compound, symmetry, system, measured, method, remark, ΔEf [eV/atom]
Li2Lu2Pd2SiGe, No. 160, 1:1 superlattice, -, PBEsol, -, -0.7
Ta2MoWN2, No. 99, 1:1 superlattice, -, PBEsol, -, -0.9
Ti2Pt, No. 139, -, -, LAK, doubtful: it includes the strain energy of another functional's geometry, -0.8
BaSrO4, C2/m, 1 + 1 superlattice, -, BEEF-vdW, -, -2.0
tetragonal BaO2, I4/mmm, -, "formation enthalpy -151.9 kcal/mol, or -2.196 eV/atom (single crystal, 298 K)", RPA@r²SCAN, -, -2.2
NbMoS4, No. 160, 2:2 superlattice, -, BEEF-vdW, -, -1.0
In2GaAlSb4, No. 8, -, -, PBEsol, -, -0.1
InAl2NAsP, No. 6, 1:1 superlattice, -, optB88-vdW, doubtful: it includes the strain energy of another functional's geometry, -0.5
CaAu2Sn2, No. 12, -, -, PET-MAD-S 1.6 (machine-learned potential), -, -0.5
Ca2CdZnS4, No. 25, -, -, PBEsol, -, -1.2
Fe4RbKSe4, No. 129, 2:2 superlattice, -, SOGGA, doubtful: it includes the strain energy of another functional's geometry, -0.5
Zr6Al2BC, No. 166, 2:2 superlattice, -, r2SCAN, -, -0.5
KAuAl2O4, No. 187, 1:1 superlattice, -, PBEsol, -, -2.1
BeHgGe2As4, I-4, -, -, WC, doubtful: it includes the strain energy of another functional's geometry, 0.0
TiNbCo4, F-43m, 1 + 1 superlattice, -, HSE06, doubtful: it includes the strain energy of another functional's geometry, 0.0
ordered CaMg0.75Cd0.25, No. 229, -, -, optB88-vdW, doubtful: it includes the strain energy of another functional's geometry, -0.2
HfZrTeSe, No. 6, 1:1 superlattice, -, optB86b-vdW, doubtful: it includes the strain energy of another functional's geometry, -1.0
CrMnAs2, Pmn21, -, -, LDA, doubtful: it includes the strain energy of another functional's geometry, -0.3
CuAlTe2, I-42d, -, -, r2SCAN, -, -0.4
NaFeF3, Cmcm, -, -, WC, doubtful: it includes the strain energy of another functional's geometry, -2.5
LiLa2AuO2TeS, No. 6, 2:2 superlattice, -, PBEsol, -, -2.2
BaSrMgZnSi2, No. 6, 2:2 superlattice, -, PET-OMAD-S (machine-learned potential), -, -0.4
TiPt2Se3S3, R-3, 2 + 2 superlattice, -, MS-B86bl, doubtful: it includes the strain energy of another functional's geometry, -0.5
BaEuZn4Si3Ge, No. 38, 1:1 superlattice, -, PBEsol, -, -0.4